| Formula | Case | Method | Remark | C 1s core ionization energy (relative to the vacuum level of the surface with no adsorbate, calibrated using one experimental peak) [eV] |
|---|---|---|---|---|
| hydroxylated anatase TiO2(001) slab with 4.7 terminally bound OH per nm² of surface | C atom (bonded to 3 H and C) of intact adsorbed EtOH, adsorbate coverage of 0.78 per nm² | PBEsol ΔSCF on r2SCAN+rVV10 geometries | the real surface's full reconstruction is left out | 290.43 |